Simulation summary

| Formula | Case | Theory | Shortest bond from adsorbate N to surface Co [Å] |
|---|---|---|---|
| NEt3 adsorbed on bare Co(0001) | molecularly adsorbed at 1.19 per nm² | rev-vdW-DF2 | 2.36 |